{"compound": "tetragonal Ga2Al3N5", "space_group": "No. 119", "system": "Sn_Al center (site 1 of 2), 1/15 substitution", "method": "r2SCAN+rVV10", "substitution energy [eV]": 5.62}
{"compound": "orthorhombic Ca4Cu3Al", "space_group": "No. 25", "system": "Pt_Cu center (site 1 of 3), 1/12 substitution", "method": "rev-vdW-DF2", "remark": "doubtful: it includes the strain energy of another functional's geometry", "substitution energy [eV]": -1.74}